Computed values

r²SCAN gives hexagonal Mn2Fe3Ge (P63/mmc, No. 194) (remark: the magnetic order is undecided) a largest atomic moment of 3.71 μB, a magnetisation of 2.11 T, a size of the spin polarisation at Fermi level of 14 % and a lead of parallel spins over the best other order of 3 meV per magnetic atom. r2SCAN+U gives Cs3EuCu4(SO4)8 (P1) a largest atomic moment of 6.81 μB and a magnetisation of 0.24 T. r2SCAN+rVV10 gives trigonal Li2ReBr6 (P-31m, No. 162) a largest atomic moment of 1.97 μB, a magnetisation of 0.00 T and a lead of parallel spins over the best other order of -14 meV per magnetic atom. r²SCAN gives orthorhombic CePtZn (Pnma, No. 62) (remark: the magnetic order is undecided) a largest atomic moment of 0.90 μB, a magnetisation of 0.19 T, a size of the spin polarisation at Fermi level of 50 % and a lead of parallel spins over the best other order of 0.0 meV per magnetic atom. r2SCAN+rVV10 gives Pb15CrS48 (Cm) (remark: the magnetic order is undecided) a largest atomic moment of 3.24 μB, a magnetisation of 0.03 T and a lead of parallel spins over the best other order of 0.0 meV per magnetic atom. r²SCAN predicts that tetragonal Ba24CuSn7O40 (I-4, No. 82) (remark: the magnetic order is undecided) has a largest atomic moment of 0.89 μB, a magnetisation of 0.03 T, a size of the spin polarisation at Fermi level of 98 % and a lead of parallel spins over the best other order of 1 meV per magnetic atom. r2SCAN+U predicts that monoclinic Ca8Mo15O28(AsO4) (C2, No. 5) (remark: the magnetic order is undecided) has a largest atomic moment of 1.78 μB, a magnetisation of 0.05 T and a lead of parallel spins over the best other order of -73 meV per magnetic atom. r2SCAN+rVV10 predicts that monoclinic NiPSe3 (C2/m, No. 12) has a largest atomic moment of 1.32 μB, a magnetisation of 0.00 T and a lead of parallel spins over the best other order of -63 meV per magnetic atom. r²SCAN gives Sc2Co (I4/mcm) a largest atomic moment of 0.87 μB, a magnetisation of 0.00 T and a size of the spin polarisation at Fermi level of 0.00 %. r²SCAN predicts that monoclinic Ba24Sr11InO36 (Pm, No. 6) (remark: the magnetic order is undecided) has a largest atomic moment of 0.09 μB and a magnetisation of 0.01 T. r2SCAN+rVV10 predicts that NiGa2Se4 (P-3m1) has a largest atomic moment of 1.32 μB, a magnetisation of 0.00 T and a lead of parallel spins over the best other order of -61 meV per magnetic atom. r²SCAN predicts that MgCoO3 (Cmcm) has a largest atomic moment of 0.68 μB, a magnetisation of 0.27 T and a lead of parallel spins over the best other order of 7 meV per magnetic atom.